Simulation summary

Formula	Space group	System	Functional	Remark	Result	experimental value
β-barium metaphosphate	-	600 K	r²SCAN	-	lattice thermal conductivity κ_L in the a direction 1.9 W/(m·K); lattice thermal conductivity κ_l in the b direction 0.75 W/(m·K); c-axis lattice thermal conductivity 0.77 W/(m·K)	-
tetragonal Ba2CuWO6	I4/mmm	600 K	r²SCAN	-	lattice thermal conductivity (k_L) 2.6 W/(m·K); lattice thermal conductivity κ_l in the absence of isotopic disorder 2.6 W/(m·K); lattice thermal conductivity including grain-boundary scattering (100 nm grains) 2.3 W/(m·K); lattice component of thermal diffusivity 0.90 mm²/s; isochoric heat capacity per unit volume 2.90 MJ/(m³ K); anharmonic phonon linewidth as a percentage of phonon frequency (weighted by heat capacity) 4.9	-
HfGeS3	Pnma	at 300 K	r²SCAN+rVV10	-	lattice thermal conductivity κ_L in the a direction 1.1 W/(m·K); lattice thermal conductivity κ_l in the b direction 9.5 W/(m·K); c-axis lattice thermal conductivity 0.78 W/(m·K)	-
rhombohedral ordered ZnSe0.25S0.75	R3m	600 K	r²SCAN	-	lattice thermal conductivity (k_L) 8.0 W/(m·K); lattice thermal conductivity κ_l in the absence of isotopic disorder 8.1 W/(m·K); lattice thermal conductivity including grain-boundary scattering (100 nm grains) 4.1 W/(m·K); lattice component of thermal diffusivity 4.0 mm²/s; isochoric heat capacity per unit volume 1.99 MJ/(m³ K); anharmonic phonon linewidth as a percentage of phonon frequency (weighted by heat capacity) 4.0	-
hexagonal europium sesquioxide	-	300 K	r²SCAN	-	lattice thermal conductivity (k_L) 6.6 W/(m·K); lattice thermal conductivity κ_l in the absence of isotopic disorder 6.6 W/(m·K); lattice thermal conductivity including grain-boundary scattering (100 nm grains) 4.6 W/(m·K); lattice component of thermal diffusivity 2.7 mm²/s; isochoric heat capacity per unit volume 2.46 MJ/(m³ K); anharmonic phonon linewidth as a percentage of phonon frequency (weighted by heat capacity) 2.6	Eu2O3 (Ia-3): thermal conductivity 2.2 W/(m K) (298 K)
Sr6YMn(BO3)6	P-1	at 600 K	r²SCAN+U	-	lattice thermal conductivity (k_L) 1.2 W/(m·K); lattice thermal conductivity κ_l in the absence of isotopic disorder 1.3 W/(m·K); lattice thermal conductivity including grain-boundary scattering (100 nm grains) 1.2 W/(m·K); lattice component of thermal diffusivity 0.43 mm²/s; isochoric heat capacity per unit volume 2.91 MJ/(m³ K); anharmonic phonon linewidth as a percentage of phonon frequency (weighted by heat capacity) 5.9	-
CaAl2As2O7	R32	at 300 K	r²SCAN	-	lattice thermal conductivity κ_L in the a direction 6.3 W/(m·K); lattice thermal conductivity κ_l in the b direction 6.3 W/(m·K); c-axis lattice thermal conductivity 4.6 W/(m·K)	-
tetragonal SrMgSbF	P4/nmm	600 K	r²SCAN	-	lattice thermal conductivity κ_L in the a direction 1.8 W/(m·K); lattice thermal conductivity κ_l in the b direction 1.8 W/(m·K); c-axis lattice thermal conductivity 1.1 W/(m·K)	-
rhombohedral aluminum trifluoride	-	300 K	r²SCAN	-	lattice thermal conductivity κ_L in the a direction 18 W/(m·K); lattice thermal conductivity κ_l in the b direction 18 W/(m·K); c-axis lattice thermal conductivity 26 W/(m·K)	AlF3 (phase not stated): thermal conductivity 0.31 W/(m K) (cross-plane, 0.194-0.544 um film on sapphire)
hexagonal lithium strontium orthophosphate	P6_1	600 K	r²SCAN	-	lattice thermal conductivity κ_L in the a direction 1.1 W/(m·K); lattice thermal conductivity κ_l in the b direction 1.1 W/(m·K); c-axis lattice thermal conductivity 1.3 W/(m·K)	-
sederholmite (nickel(II) selenide)	-	300 K	r²SCAN	-	lattice thermal conductivity (k_L) 5.5 W/(m·K); lattice thermal conductivity κ_l in the absence of isotopic disorder 5.7 W/(m·K); lattice thermal conductivity including grain-boundary scattering (100 nm grains) 4.6 W/(m·K); lattice component of thermal diffusivity 2.2 mm²/s; isochoric heat capacity per unit volume 2.45 MJ/(m³ K); anharmonic phonon linewidth as a percentage of phonon frequency (weighted by heat capacity) 1.9	-
orthorhombic AgCrSnS4	Imma	600 K	r²SCAN	-	lattice thermal conductivity (k_L) 1.8 W/(m·K); lattice thermal conductivity κ_l in the absence of isotopic disorder 1.8 W/(m·K); lattice thermal conductivity including grain-boundary scattering (100 nm grains) 1.3 W/(m·K); lattice component of thermal diffusivity 0.93 mm²/s; isochoric heat capacity per unit volume 1.96 MJ/(m³ K); anharmonic phonon linewidth as a percentage of phonon frequency (weighted by heat capacity) 3.7	-
monoclinic MnSnSe4	P2/m	600 K	r²SCAN+rVV10	metallic, and in good metals electrons carry most of the heat; the lattice part leaves out scattering by electrons, so may be too high	lattice thermal conductivity (k_L) 4.2 W/(m·K); lattice thermal conductivity κ_l in the absence of isotopic disorder 4.2 W/(m·K); lattice thermal conductivity including grain-boundary scattering (100 nm grains) 3.0 W/(m·K); lattice component of thermal diffusivity 2.5 mm²/s; isochoric heat capacity per unit volume 1.70 MJ/(m³ K); anharmonic phonon linewidth as a percentage of phonon frequency (weighted by heat capacity) 2.5	-
defect chalcopyrite zinc selenogallate	-	600 K	r²SCAN	-	lattice thermal conductivity κ_L in the a direction 3.6 W/(m·K); lattice thermal conductivity κ_l in the b direction 3.6 W/(m·K); c-axis lattice thermal conductivity 5.0 W/(m·K)	-
orthorhombic Cu2SnTe3	Imm2	300 K	r²SCAN+rVV10	-	lattice thermal conductivity (k_L) 8.3 W/(m·K); lattice thermal conductivity κ_l in the absence of isotopic disorder 8.5 W/(m·K); lattice thermal conductivity including grain-boundary scattering (100 nm grains) 4.0 W/(m·K); lattice component of thermal diffusivity 5.9 mm²/s; isochoric heat capacity per unit volume 1.42 MJ/(m³ K); anharmonic phonon linewidth as a percentage of phonon frequency (weighted by heat capacity) 1.4	Cu2SnTe3 (phase not stated): thermal conductivity 14.4 W/(m K) (sample with excess Te)
cubic RhPTe	P2_13	300 K	r²SCAN	-	lattice thermal conductivity (k_L) 23 W/(m·K); lattice thermal conductivity κ_l in the absence of isotopic disorder 24 W/(m·K); lattice thermal conductivity including grain-boundary scattering (100 nm grains) 9.7 W/(m·K); lattice component of thermal diffusivity 12 mm²/s; isochoric heat capacity per unit volume 2.01 MJ/(m³ K); anharmonic phonon linewidth as a percentage of phonon frequency (weighted by heat capacity) 0.29	-